DFT results

The etch step (*Si)2SiCl2 → the surface without it + SiCl2(g) (SiCl2 leaving; once the site has reacted with 1 HCl) on Si0.5Ge0.5(100)-(2×1), with one Cl on each dimer atom (at the Si that starts bonded to Cl at 2.06, Cl at 2.07, Si at 2.36 and Si at 2.38 Å, whose 2.36 Å bond breaks, whose 2.38 Å bond breaks, 1.22 nm² cell) was studied in r2SCAN+rVV10 (remark: this method missed its lab check on barriers; a lower path may exist; includes the strain of a crowded layer; one random arrangement of the alloy; other bonds change too), where its E$_{act}$ equals 2.30 eV, its reverse barrier from the adsorbed products equals 0.07 eV and its overall E$_{a}$ (max. rise from any state to a later one, incl. desorption) equals 2.98 eV.

Within DFT-r2SCAN, substitutional As on the Al site at the As core of the full 60° dislocation in aluminum arsenide (F$\bar{4}$3m, No. 216) (Burgers vector 1/2⟨110⟩, line along ⟨110⟩, glide plane (111), core structure: glide set, with a 5/7 ring and a single period, one defect per 16.1 Å of line) (remark: not checked against measurements; includes the potential of a charged line, which depends on the cell) is found to have a (+2/0) transition level above the bulk valence band maximum for the defect at the dislocation core of 0.80 eV.

the gas-phase dissociative electron attachment e⁻ + CoCp(C2Me2)(CO) → CoCp(C2Me2)⁻ + CO (C2Me2: 2-butyne) was studied in r2SCAN-D4//ωB97X-D3(BJ) (remark: not checked against measurements), where its thermodynamic threshold energy at 0 K equals 0.56 eV.

Within DFT-r2SCAN, an O atom (bonded to 4 Zn; 2.82 Å from the defect) at an O vacancy with one H 2.9 Å away (charge -1; as H on metal; the missing O was bonded to 4 Zn; the metals nearest to the vacant site are Zn at 1.1 Å, Zn at 1.6 Å, Zn at 2.2 Å, Zn at 3.2 Å and Zn at 3.3 Å) in amorphous multicomponent oxide with In, Ga and Zn cations in a mole ratio of 1:1:4 (remark: such values missed their lab check; a learned potential made the glass; metals trap two of the electrons, and in HSE06 such forms are almost never as stable as charge +1; includes a lasting rearrangement of the glass; the sign means little, as η is near 1) is found to have a NQCC C_Q for ¹⁷O of 0.83 MHz and a η (EFG) of 0.95.

the reaction Ir(C2H4)2(acac)* + H* → Ir(C2H4)2* + Hacac* on Ir(211) (Hacac: acetylacetone (enol), acac: acetylacetonate) was studied in harmonic transition-state theory on optB88-vdW//rev-vdW-DF2 (remark: the same calculation in rev-vdW-DF2 missed its lab check on barriers; DFT didn't follow the whole path), where its log10 of the forward rate constant in s⁻¹ at 200 °C, per site at unit coverages equals 4.9, its log10 of the forward rate constant in s⁻¹ at 300 °C, per site at unit coverages equals 6.4, its log10 of the forward rate constant in s⁻¹ at 400 °C, per site at unit coverages equals 7.4 and its log10(k$_{rev}$/s⁻¹) at 300 °C, per site at unit coverages equals -7.4.

Within rev-vdW-DF2, SiH3SiHSiH3 adsorbed on Ru/Si-terminated CsCl-type RuSi(110) precovered with 3.1 PF3 per nm² (supercell area of 0.97 nm²) (remark: an adsorbate has partly split; an adsorbed state may be short-lived) is found to have a shortest adsorbate-to-substrate Si–Ru bond distance of 2.39 Å, a shortest Si-Si bond length at the adsorbate/surface interface of 2.89 Å, a shortest adsorbate-to-substrate H–Ru bond distance of 1.73 Å, a length of the longest Si-H bond within the adsorbed species of 1.69 Å and a longest intra-adsorbate Si-Si bond length of 2.87 Å.

Within DFT-r2SCAN, vacancy-assisted Ga migration in diniobium nitride (P$\bar{3}$1m, No. 162) (Nb-site substitutional–vacancy pair, vacancy also on the Nb site) is found to have a Bader atomic charge of gallium in the transition-state configuration of -0.11 e, a magnetic moment of Ga at the transition state of 0 Bohr magnetons, a relaxation volume at the saddle point of -0.9 Å^3, a closest Ga-N contact in the saddle-point configuration of 2.15 Å and a closest Ga-Nb contact in the saddle-point configuration of 2.65 Å.

The ligand transfer O* + SOF2 → O-SOF* + F*, which hands F to a top Mo atom (originally bonded to 6 O) on bare alpha-MoO$_{3}$(010) (1.29 nm² supercell) was studied in r2SCAN+rVV10 (remark: not checked against measurements; the slab may be too thin), where its binding energy of the reactant on the surface before reaction (negative if bound) equals -0.28 eV and its ΔE from the separated reactants to the product equals 0.27 eV.